Co9 Fe2 Pt1 (P4/mmm, tetragonal) | WC | calculated Eg: 0.00 eV
HfZrO4 (hafnium zirconate) (Pc, monoclinic) | r2SCAN meta-GGA | calculated Eg: 4.43 eV